Calculated properties

wurtzite aluminum nitride in P6_3mc, Zn_i | HSE (remark: a lower state may be missing; the host's gap may be too narrow; this method missed its lab check) | transition level above valence band (+2/0): 3.98 eV | transition level below conduction band (+2/0): 1.61 eV
IrO on Ir(111) with 7.8 preadsorbed O atoms per nm², 1.03 nm² cell | optB88-vdW//rev-vdW-DF2 (remark: the same calculation in rev-vdW-DF2 missed its lab check on clean surfaces) | formation energy (against Ir(s), H2O(g) and H2(g)): 2.40 eV | change in adsorption energy from the clean surface (positive if weaker): 1.25 eV
gaseous Mo(NtBu)2(NEtMe)2 | PBE0-D3(BJ) | dipole moment: 0.21 D | HOMO energy: -5.48 eV | calculated HOMO-LUMO gap: 5.01 eV | zero-point energy: 1243.4 kJ/mol | standard entropy at 298 K: 731 J/(mol K) | harmonic wavenumber of the strongest infrared band: 1274 cm-1
H interstitial in low-density amorphous InGaZnO4 (4.75 g/cm³), 168-atom sample no. 6, Fermi level at the conduction band minimum, against ½H2 | HSE06 (relaxed in HSE06) (remark: a learned potential made the glass; not checked against measurements) | formation energy at the most stable site (charge +1): -0.94 eV | formation energy at the most stable site (charge -1, counting only the hydride at -1): 0.02 eV
wurtzite gallium(III) nitride in P6_3mc, Ga_N, net spin 3 μB at charge +1 and 2 μB at charge 0 | HISS (remark: such values missed their lab check) | emission width at 0 K (electron capture at charge +1): 0.42 eV | emission width at 0 K (hole capture at charge 0): 0.40 eV
zircon (ZrSiO4), Va_O-Cl_O associate, in the lowest form on its migration path | r²SCAN (remark: not checked against measurements) | relaxation volume (charge +3, Fermi level at the valence band top): 10.5 Å³ | relaxation volume (charge +3, Fermi level at the conduction band bottom): 23.8 Å³
TlMg2 in P-62m, r2SCAN structure | r²SCAN | ballistic conductance per area (across the (0001) plane): 0.548 ×10¹⁵ S/m² | ballistic conductance per area (across the (10-10) plane): 0.392 ×10¹⁵ S/m² | ballistic conductance per area (across the (11-20) plane): 0.386 ×10¹⁵ S/m² | ballistic conductance per area (across the (10-11) plane): 0.547 ×10¹⁵ S/m²
HfO2 (polar orthorhombic, Pca2_1) co-doped with Y on 6.25% and Sc on 6.25% of cation sites, with charge-compensating vacancies on 3.12% of the O sublattice, stress-free, one quasi-random Hf28Y2Sc2O62 cell, single domain, axis 1 the long one and 3 along the polarization as counted from fluorite | DFT-LDA (remark: not checked against measurements) | piezoelectric constant d33: -2.1 pm/V | piezoelectric constant d31: 0.2 pm/V | piezoelectric constant d32: -2.3 pm/V | piezoelectric constant d15: 0.5 pm/V | piezoelectric constant d24: 8.5 pm/V | piezoelectric constant d33,f of a clamped film (along c): -2.86 pm/V
non-crystalline In–Ga–Zn oxide with [In]:[Ga]:[Zn] = 1:2:1, O atom (neighbours Ga at 1.82 Å (which has 4 O), Zn at 1.89 Å (4 O), In at 2.04 Å (3 O); 3.11 Å from the defect) at an O vacancy (charge +1; the missing O was bonded to 1 In, 1 Ga and 1 Zn; nearest metals In at 1.9 Å, Zn at 2.0 Å, Ga at 2.6 Å, Ga at 3.7 Å and Ga at 3.9 Å) | LAK on r2SCAN geometries (remark: a learned potential made the glass; this form is never the stable one in HSE06) | net s spin on the atom (in its PAW sphere): 0.005 electrons | net p spin on the atom (in its PAW sphere): 0.057 electrons
4H-silicon carbide, H_i-B_Si associate, 4H polytype, charge -1, spin 1/2, on the hexagonal site of Si, about C3v symmetry, nucleus: Si with 4 C at 1.87 to 1.91 Å, 2.55 Å from the atom with the most spin, mean of 3 alike | PBEsol on HSE06 geometries (remark: the isotropic part lacks core polarization) | isotropic ²⁹Si hyperfine coupling a: -27.1 MHz | axial ²⁹Si hyperfine coupling b (A∥ = a + 2b): -1.76 MHz
dissociation of adsorbed CCH2CHC into adsorbed CCHCHC and H on Rh(211) | optB88-vdW//rev-vdW-DF2 (remark: not checked against measurements) | reaction energy (each species adsorbed separately): -0.25 eV
gaseous Pb2Br4, the dimer of PbBr2, from the crystal with space group Pnma, 4 formula units per primitive cell | rev-vdW-DF2 | dipole moment: 3.95 D | lowest harmonic wavenumber: 29 cm-1